{"compound": "Ca₂NiGa", "space_group": "R3m", "method": "r²SCAN", "density [g/cc]": 3.17, "E_compound − E_competing phases [meV per atom]": 35, "E_coh [eV per atom]": 3.25, "N(E_F) [per eV per atom]": 0.79}
{"compound": "LaIr2Si2", "space_group": "I4/mmm", "method": "GGA-PBEsol", "density [g/cc]": 11.16, "N(E_F) [per eV per atom]": 0.42}
{"compound": "LiTi₂V₃O₈", "space_group": "R-3m", "method": "r2SCAN+U", "density [g/cc]": 4.28, "E_compound − E_competing phases [meV per atom]": 22, "N(E_F) [per eV per atom]": 0.22}
{"compound": "CsMoN₂", "space_group": "Pbcm", "method": "r²SCAN", "density [g/cc]": 5.22, "E_compound − E_competing phases [meV per atom]": 7, "E_coh [eV per atom]": 4.56, "N(E_F) [per eV per atom]": 0.35}
{"compound": "antimonselite (Sb₂Se₃)", "method": "r2SCAN+rVV10", "density [g/cc]": 5.72, "E_compound − E_competing phases [meV per atom]": -51, "E_coh [eV per atom]": 3.01, "experimental value": "density = 5.81 g/cm³ (300 K), cohesive energy = 2.82 eV per atom (heats of formation)"}
{"compound": "NiGeSb", "space_group": "P2₁/c", "method": "r2SCAN+rVV10", "density [g/cc]": 7.87, "E_compound − E_competing phases [meV per atom]": 43, "E_coh [eV per atom]": 4.06, "N(E_F) [per eV per atom]": 0.18}
{"compound": "Y₂Ge", "space_group": "P-62m", "method": "r²SCAN", "density [g/cc]": 5.36, "E_compound − E_competing phases [meV per atom]": 38, "E_coh [eV per atom]": 4.83, "N(E_F) [per eV per atom]": 0.32}
{"compound": "vanthoffite Na₆Fe(SO₄)₄", "method": "r2SCAN+rVV10", "density [g/cc]": 2.95, "E_compound − E_competing phases [meV per atom]": 5, "E_coh [eV per atom]": 4.48}
{"compound": "Bi2TeSe2", "space_group": "R3m", "method": "r2SCAN+rVV10", "density [g/cc]": 7.55, "E_compound − E_competing phases [meV per atom]": 1, "E_coh [eV per atom]": 2.99, "experimental value": "Bi2TeSe2 (tetradymite structure, R-3m): density = 7.94 g/cm³ (from X-ray cell)"}
{"compound": "ScTi15N8", "space_group": "Imm2", "method": "r²SCAN", "density [g/cc]": 4.86, "E_compound − E_competing phases [meV per atom]": 19, "E_coh [eV per atom]": 6.13, "N(E_F) [per eV per atom]": 0.46}
{"compound": "orthorhombic BeSiN₂", "space_group": "Pna2₁", "system": "NM calculation", "method": "r²SCAN", "density [g/cc]": 3.24, "E_coh [eV per atom]": 5.91, "experimental value": "BeSiN2 (Pna21): density = 3.24 g/cm³ (298 K, X-ray)"}
{"compound": "NbSn", "space_group": "P2₁3", "method": "r²SCAN", "density [g/cc]": 8.70, "E_compound − E_competing phases [meV per atom]": 57, "E_coh [eV per atom]": 4.96, "N(E_F) [per eV per atom]": 0.41}
{"compound": "NaTl(SO₄)₂", "space_group": "C2/m", "method": "r2SCAN+rVV10", "density [g/cc]": 4.43, "E_compound − E_competing phases [meV per atom]": -15, "E_coh [eV per atom]": 4.22}
{"compound": "LiGdCu₄", "space_group": "F-43m", "method": "r²SCAN", "density [g/cc]": 7.72, "E_compound − E_competing phases [meV per atom]": -13, "E_coh [eV per atom]": 3.69, "N(E_F) [per eV per atom]": 0.57}
{"compound": "Mg4HgS5", "space_group": "R3m", "method": "r2SCAN+rVV10", "density [g/cc]": 3.30, "E_compound − E_competing phases [meV per atom]": 60, "E_coh [eV per atom]": 3.68}
{"compound": "Cs8Sm8TiGe7Se32", "space_group": "P1", "method": "HSEsol", "density [g/cc]": 5.12, "E_compound − E_competing phases [meV per atom]": 3}